Computed values

When a (1 0 0)-oriented surface of Rh-In-Sn compound Rh2InSn in I4/mmm (t_film = 8.7 Å) is calculated with GGA-PBEsol, the electron work function is 4.7 eV. We ran HSE03 on a (010) film of FePd5 (about 11 Å thick, with Pt for the outermost Pd) and found that its electron work function is 5.4 eV. We ran r²SCAN on the (110) surface of MgSc5Ir4 in P4/mmm (4.4 Å film) and found that its electron work function is 3.6 eV. We ran GGA-PBEsol on the (100) surface of In2Sn in C2/m (10.0 Å film) and found that its electron work function is 3.9 eV. We ran GGA-PBEsol on a (11-20) surface slab of barium strontium copper germanide (BaSrCuGe) (slab thickness of about 9 Å, indexed in the ordered cell, Ba atoms nearest the surface replaced with La) and found that its electron work function is 3.0 eV. We ran GGA-PBEsol on a (0 1 0)-oriented surface of La-Y-Ir-Ga compound LaYIrGa in Amm2 (t_film = 6.2 Å) and found that its electron work function is 3.2 eV. We ran HISS on the (100) surface of Ba6PdAg5 in Cmmm (8.4 Å film) and found that its electron work function is 2.4 eV. We ran r²SCAN+SOC on a (1 1 0)-oriented surface of La-Zn-Al compound LaZnAl in C2/m (t_film = 7.9 Å) and found that its electron work function is 3.2 eV. We ran r²SCAN on rutile-type PdF2(0 0 1) surface (t_film = 6.9 Å) and found that its electron work function is 5.3 eV. We ran GGA-PBEsol on a (10-10)-oriented surface of ytterbium gold indium germanide (Yb3AuIn3Ge2) in P-62m (t_film = 18.9 Å) and found that its electron work function is 3.3 eV. We ran HSE on a (10-10)-oriented surface of hafnium nitride (Hf2N) in P-3m1 (t_film = 13.9 Å) and found that its electron work function is 3.5 eV. When a (001) surface slab of chromium zirconium sulfide (Cr2ZrS4) (~11 Å thick, indexed on the ordered crystal's axes) is calculated with GGA-PBEsol, the electron work function is 4.5 eV. When a (10-10)-oriented surface of Y-Zn-Al compound Y4Zn3Al in R-3m (t_film = 5.8 Å) is calculated with HSE, the electron work function is 3.3 eV. When the (101) surface of CsRh2As2 in I4/mmm (7.7 Å film) is calculated with r²SCAN, the electron work function is 3.9 eV. When a (001) surface slab of zirconium niobium carbide (Zr4NbC4) (~9 Å thick, indexed on the ordered crystal's axes) is calculated with HSE (remark: doubtful: this k-mesh is coarse for a metal), the electron work function is 3.4 eV. When a sheet of NbMo4SSe9 in Cm (1 layer) is calculated with DFT-LDA (remark: doubtful), the electron work function is 5.7 eV. We ran optPBE-vdW on a (0001)-oriented surface of In-Sn compound InSn3 in P6_3/mmc (t_film = 10.9 Å) and found that its electron work function is 4.2 eV. When a (1 0 0)-oriented surface of cobalt manganese sulfide (CoMnS3) in P2_1/m (t_film = 22.6 Å) is calculated with GGA-PBEsol, the electron work function is 5.5 eV. When a (0 1 0)-oriented surface of Y-Zn-Ga compound Y4ZnGa3 in Imm2 (t_film = 6.4 Å) is calculated with GGA-PBEsol, the electron work function is 3.4 eV. We ran optB86b-vdW on a (1 1 0)-oriented surface of V-Mo-Fe compound VMoFe2 in P4/mmm (t_film = 7.7 Å) and found that its electron work function is 4.8 eV. When the (10-11) surface of W6Ni7 in R-3m (8.0 Å film) is calculated with r²SCAN+rVV10, the electron work function is 4.7 eV. When a (001) surface slab of Pd-Au-Sn compound Pd3AuSn (slab thickness of about 9 Å, indexed in the ordered cell, Sn atoms nearest the surface replaced with Sb) is calculated with GGA-PBEsol, the electron work function is 5.0 eV. We ran HSE on a (0001)-oriented surface of Hg-Bi compound HgBi2 in P-3m1 (t_film = 10.7 Å) and found that its electron work function is 4.3 eV. When a (1 0 1)-oriented surface of Y-Ru-In compound Y3Ru2In in P4/mmm (t_film = 9.8 Å) is calculated with GGA-PBEsol, the electron work function is 3.7 eV.